Computed values

diffusion of P along the fcc Cu Σ5 (310)[001] symmetric tilt GB by PBEsol (remark: the same calculation in r2SCAN missed its lab check; may depend on the cell's width) => Arrhenius activation energy for diffusion along [1-30], including any point-defect formation term 1.49 eV, minimum activation energy over directions, referenced to bulk diffusion -1.05 eV, segregation-corrected activation energy difference, Qgb + E_seg − Q_bulk (easiest direction) -1.75 eV
Rh self-diffusion along the Σ3 (111)[1-10] symmetric tilt grain boundary in fcc Rh by r²SCAN (remark: this method missed its lab check) => Arrhenius activation energy for diffusion along [1-10], including any point-defect formation term 3.27 eV, Arrhenius activation energy for diffusion along [11-2], including any point-defect formation term 3.27 eV, minimum activation energy over directions, referenced to bulk diffusion -0.43 eV
diffusion of Ge along the Σ9 (221)[1-10] symmetric tilt grain boundary of fcc Al by RPBE (remark: the same calculation in r2SCAN missed its lab check) => Arrhenius activation energy for diffusion along [1-10], including any point-defect formation term 0.61 eV, Arrhenius activation energy for diffusion along [11-4], including any point-defect formation term 0.76 eV, minimum activation energy over directions, referenced to bulk diffusion -0.52 eV, segregation-corrected activation energy difference, Qgb + E_seg − Q_bulk (easiest direction) -0.75 eV
diffusion of Te along the fcc Ag Σ5 (310)[001] symmetric tilt GB by PBEsol (remark: the same calculation in r2SCAN missed its lab check) => Arrhenius activation energy for diffusion along [001], including any point-defect formation term 0.96 eV, Arrhenius activation energy for diffusion along [1-30], including any point-defect formation term 1.14 eV, minimum activation energy over directions, referenced to bulk diffusion -0.49 eV, segregation-corrected activation energy difference, Qgb + E_seg − Q_bulk (easiest direction) -1.19 eV
diffusion of Cl along the Σ3 (111) symmetric tilt grain boundary with a [1-10] tilt axis in bcc Mo by PBEsol (remark: the same calculation in r2SCAN missed its lab check) => Arrhenius activation energy for diffusion along [1-10], including any point-defect formation term 1.66 eV, Arrhenius activation energy for diffusion along [11-2], including any point-defect formation term 1.68 eV, minimum activation energy over directions, referenced to bulk diffusion -1.50 eV, segregation-corrected activation energy difference, Qgb + E_seg − Q_bulk (easiest direction) -3.22 eV
C lattice diffusion in bcc W by PBEsol (remark: the same calculation in r2SCAN missed its lab check) => activation enthalpy of diffusion, including any defect formation enthalpy 1.56 eV
lattice diffusion of Cu in fcc Au by PBEsol (remark: the same calculation in r2SCAN missed its lab check) => activation enthalpy of diffusion, including any defect formation enthalpy 1.25 eV